DFT results

HSE06 run on Ba₃SnS₄ (space group Pmm2), at 6 gigapascals finished: calculated energy gap = 1.45 eV
HSE06+D3(BJ) run on Ga3Al3TeSe2S3 (space group P31m), +2% biaxial strain in the (0001) plane (remark: without LO-TO splitting) finished: maximum zone-center phonon frequency (no LO-TO splitting) = 423 cm⁻¹